{"formula": "Sr2BeSi2O7", "sg": "P-421m, no. 113", "xc": "r2SCAN", "formation enthalpy [eV per atom]": -3.22}